DFT results

1. monoclinic In<sub>3</sub>Ga<sub>3</sub>Sb<sub>2</sub>P<sub>4</sub> (#8): DFT-r2SCAN mean distance from P to its 4 nearest neighbours 2.482 Å
2. monoclinic In<sub>4</sub>AsP<sub>3</sub> (#8): DFT-r2SCAN mean distance from P to its 4 nearest neighbours 2.567 Å, mean distance from As to its 4 nearest neighbours 2.618 Å
3. monoclinic Ag<sub>2</sub>Cu<sub>4</sub>AsPS<sub>8</sub> (#6): DFT-HSE06 mean distance from P to its 4 nearest neighbours 2.068 Å, mean distance from As to its 4 nearest neighbours 2.196 Å
4. monoclinic In<sub>2</sub>Ga<sub>2</sub>AsP<sub>3</sub> (#6): DFT-r2SCAN mean distance from P to its 4 nearest neighbours 2.465 Å
5. monoclinic Ga<sub>3</sub>PNSb (#8): DFT-r2SCAN mean distance from P to its 4 nearest neighbours 2.389 Å, mean distance from N to its 4 nearest neighbours 2.105 Å
6. monoclinic Al<sub>4</sub>Si<sub>4</sub>AsP<sub>3</sub> (#8): DFT-r2SCAN mean distance from P to its 4 nearest neighbours 2.364 Å, mean distance from As to its 4 nearest neighbours 2.429 Å
7. In2Ga4SbP5 (Cm): DFT-r2SCAN mean distance from P to its 4 nearest neighbours 2.444 Å, mean distance from Sb to its 4 nearest neighbours 2.651 Å
8. monoclinic Zn<sub>3</sub>Sn<sub>3</sub>Sb<sub>4</sub>P<sub>2</sub> (#8): DFT-r2SCAN mean distance from P to its 4 nearest neighbours 2.502 Å, mean distance from Sb to its 4 nearest neighbours 2.745 Å
9. orthorhombic Ba<sub>2</sub>Zn<sub>4</sub>Bi<sub>3</sub>P (#21): DFT-r2SCAN mean distance from P to its 4 nearest neighbours 2.622 Å
10. monoclinic Ga<sub>3</sub>AlPN<sub>3</sub> (#6): DFT-HSE06 mean distance from P to its 4 nearest neighbours 2.238 Å, mean distance from N to its 4 nearest neighbours 1.986 Å
11. InGa4Sb3P2 (Imm2): DFT-r2SCAN mean distance from P to its 4 nearest neighbours 2.460 Å
12. triclinic Ga<sub>2</sub>AsPS<sub>6</sub>Se<sub>2</sub> (#1): DFT-r2SCAN mean distance from P to its 4 nearest neighbours 2.096 Å